Simulation summary

LDA gives a 2D slab of BSe (two layers, turned 180°, Se over B) an electron affinity of 3.6 eV.
rev-vdW-DF2 gives a sheet of PbAt2 (two layers, turned 180°, At over At) an electron affinity of 4.1 eV.
LDA gives a 2D slab of GeSb2Se4 (remark: doubtful) an electron affinity of 5.7 eV.
LDA gives a sheet of CaTlSCl (two layers, turned 180°, Tl over S) (remark: doubtful) an electron affinity of 6.2 eV.
HSE06+D3 predicts that a 2D slab of CaIMgSb (two layers, turned 180°, I over Ca) has an electron affinity of 3.5 eV.
HISS gives a sheet of GaAlSeS (two layers, parallel, Se over S) (remark: doubtful) an electron affinity of 3.2 eV.
HSE06+D3 gives a 2D slab of SSb2Se2 (two layers, parallel, Se over S) an electron affinity of 4.8 eV.
r²SCAN+D3(BJ) gives a 2D slab of MgO6Si2Sn (two layers, parallel, Sn over Si) (remark: doubtful) an electron affinity of 0.7 eV.
BEEF-vdW gives a sheet of NpO2F2 (two layers, parallel, O over F) an electron affinity of 7.5 eV.
rev-vdW-DF2 predicts that a 2D slab of In2SSe (two layers, parallel, S over a hollow) (remark: doubtful) has an electron affinity of 4.8 eV.
r²SCAN+rVV10 gives a 2D slab of As2STe2 (two layers, parallel, Te over As) an electron affinity of 3.9 eV.
r²SCAN+D3(BJ) gives a sheet of SnHgSe2 (two layers, parallel, Se over Se) (remark: doubtful) an electron affinity of 4.2 eV.
r2SCAN gives a 2D slab of At2Sn an electron affinity of 3.7 eV.
vdW-DF-cx predicts that a sheet of ZrSeHI (two layers, turned 180°, Se over I) (remark: doubtful) has an electron affinity of 2.7 eV.
TASK predicts that a 2D slab of FI2La (two layers, parallel, I over La) has an electron affinity of 3.2 eV.